DFT results

[DFT-r2SCAN] AgPdF4 in P21/c, No. 14: K/G = 3.36, speed of sound (longitudinal) = 3.78 km s⁻¹, v_t = 1.75 km s⁻¹, average elastic wave velocity v_m = 1.97 km s⁻¹, Θ_D = 246 K, amorphous limit of the lattice thermal conductivity = 0.71 W/m·K
[DFT-r2SCAN] Ti10VBi5 in I422 (remark: metallic, and in good metals electrons carry most of the heat): K/G = 1.82, speed of sound (longitudinal) = 4.42 km s⁻¹, v_t = 2.49 km s⁻¹, average elastic wave velocity v_m = 2.77 km s⁻¹, Θ_D = 307 K, amorphous limit of the lattice thermal conductivity = 0.72 W/m·K